formula & symmetry & theory & remark & result & observed \\
\hline
BaAg₂SiTe₄ & I4̄2m, No. 121 & r2SCAN meta-GGA & - & atomic volume 32.3 Å3/atom & - \\
ScTi₂N₃ (131) surface & C2/m, No. 12 & r2SCAN meta-GGA & - & work function Φ 2.45 eV & - \\
CuAlCl₄ & Pbca, No. 61 & HSE06+D3 & - & net spin moment 0.00 μB per atom & - \\
Ga₃Al₄SbAs₆ & C2, No. 5 & HSE06 hybrid DFT & - & calculated VBM–CBM gap 1.68 eV & - \\
NeSF₆ & Cmcm, No. 63 & r²SCAN+rVV10 & - & net spin moment 0.00 μB per atom & - \\
Eu2BeSi3 & P63/mmc & r2SCAN meta-GGA & - & B0 68 GPa & - \\
LiMg₂AlV₄O₈ & I4/mmm, No. 139 & r²SCAN+U & - & modulus of rigidity 114 GPa; Young's modulus E 282 GPa & - \\
La₆YBiO₁₂ (213̄4) surface & R3̄, No. 148 & band alignment in G0W0 (on r²SCAN's bands) & about 0.7 eV less on a face of like energy & IP (G0W0, most stable surface) 4.77 eV; EA (G0W0) 0.03 eV & - \\
BSe (201̄) surface & C2/m, No. 12 & r²SCAN+rVV10 & - & E_surf 0.14 J m⁻² & - \\
CuTa₃S₆ & Cmc2₁, No. 36 & r2SCAN meta-GGA & - & net spin moment 0.00 μB per atom & - \\
CdZn4Te5 & P3m1 & HSE06 hybrid DFT & - & hole Fermi surface complexity factor (HSE06) 1.1; smallest eigenvalue of the HSE06 hole effective mass tensor 0.28 m₀; smallest HSE06 direct gap between the top two valence bands near the band edge 0.14 eV; assured p-type complexity factor at the HSE06 level 1.1; assured valence-band density of states effective mass at the HSE06 level 0.44 m₀ & - \\
La₂Sn₂O₇ & Fd3̄m, No. 227 & DD-r²SCANH with spin-orbit coupling & - & calculated VBM–CBM gap 5.46 eV & optical gap 3.93 eV (cubic, hydrothermal powder, 13 nm crystallites, from absorption edge, UV-vis diffuse reflectance) \\